Simulation summary

We ran vdW-DF2 on CF$_2$ adsorbed on the bare (100) facet of Cu (coverage 0.99 per nm², intact) and found that its shortest bond from adsorbate C to surface Cu is 2.05 Å.